Computed values

r2SCAN meta-GGA run on amorphous In-Ga-Zn oxide (In:Ga:Zn = 1:2:1), 36 Ga atoms, defect-free, quenched sample 6 (remark: not checked against measurements; a learned potential made the glass) finished: Ga 1s XPS binding energy shift from the all-Ga average (initial-state approximation, mean of the 30 sites coordinated to 4 O) = 0.03 eV, Ga 1s XPS binding energy shift from the all-Ga average (initial-state approximation, mean of the 6 sites coordinated to 5 O) = -0.13 eV